With PET-MAD-S 1.6 (machine-learned potential), we obtain for AlB4N5 in I-4 (+4.5% biaxial strain in the (001) plane) an elastic strain energy of 51.45 meV per atom and an average in-plane normal stress (+ tensile, − compressive) of 25.43 GPa. Calculations on B3NP2 in Imm2 (+3.6% uniaxial strain along [001]) with PET-OMAD-S (machine-learned potential) yield an elastic strain energy of 13.66 meV per atom and a uniaxial stress (+ tensile, − compressive) of 13.17 GPa. Calculations on zinc-blende ZnSe in F-43m (+4.5% uniaxial strain along [110]) with PBEsol yield an elastic strain energy of 9.674 meV per atom and a uniaxial stress (+ tensile, − compressive) of 3.249 GPa. With PET-MAD-S 1.6 (machine-learned potential), we obtain for hcp Hf in P6_3/mmc (+1% biaxial strain in the (10-10) plane, other dimensions held) an elastic strain energy of 2.876 meV per atom and an average in-plane normal stress (+ tensile, − compressive) of 2.017 GPa. Calculations on B1 CdSe (-1% biaxial strain in the (001) plane) with HSE06 yield an elastic strain energy of 1.924 meV per atom and an average in-plane normal stress (+ tensile, − compressive) of -1.377 GPa. Calculations on rocksalt YN in Fm-3m (+3% uniaxial strain along [001]) with PET-OMAD-S (machine-learned potential) yield an elastic strain energy of 10.56 meV per atom and a uniaxial stress (+ tensile, − compressive) of 7.468 GPa. Calculations on CdFrCl3 in Pm-3m (+0.75% shear strain between [110] and [001]) with PBEsol yield an elastic strain energy of 0.065 meV per atom and a τ of 0.108 GPa. Calculations on ordered YInSe2.5S0.5 in Cm (-3% uniaxial strain along [001]) with r²SCAN+D3(BJ) yield an elastic strain energy of 4.620 meV per atom and a uniaxial stress (+ tensile, − compressive) of -1.679 GPa. Calculations on Heusler GaMnCo2 in Fm-3m (-0.8% uniaxial strain along [110]) with HSE06 (remark: doubtful) yield an elastic strain energy of 0.442 meV per atom and a uniaxial stress (+ tensile, − compressive) of -1.357 GPa. Calculations on chalcopyrite InCuTe2 (+3.6% shear strain between [110] and [001]) with PBEsol yield an elastic strain energy of 3.306 meV per atom and a τ of 1.005 GPa. With r2SCAN, we obtain for ordered Ba0.5Ca0.5F in R-3m (+1.6% uniaxial strain along [11-20], other dimensions held) an elastic strain energy of 1.365 meV per atom and a uniaxial stress (+ tensile, − compressive) of 1.017 GPa. Calculations on GaN (+2% biaxial strain in the (10-10) plane, other dimensions held) with Tersoff (force field) yield an elastic strain energy of 13.25 meV per atom and an average in-plane normal stress (+ tensile, − compressive) of 8.909 GPa. Calculations on CdZnHgSe3 in Cc (+1% uniaxial strain along [010]) with PET-OMat-S (machine-learned potential) yield an elastic strain energy of 0.476 meV per atom and a uniaxial stress (+ tensile, − compressive) of 0.529 GPa. With PBEsol, we obtain for ordered Rb0.5K0.5LiSe in P4mm (+1.5% biaxial strain in the (110) plane) an elastic strain energy of 1.671 meV per atom and an average in-plane normal stress (+ tensile, − compressive) of 0.755 GPa. With PET-OMat-S (machine-learned potential), we obtain for BeZnTe2 in P3m1 (-2.25% biaxial strain in the (0001) plane) an elastic strain energy of 9.333 meV per atom and an average in-plane normal stress (+ tensile, − compressive) of -2.620 GPa. With r2SCAN, we obtain for SrPdH6 in R-3m (-2.25% uniaxial strain along [0001], other dimensions held) an elastic strain energy of 1.088 meV per atom and a uniaxial stress (+ tensile, − compressive) of -1.547 GPa.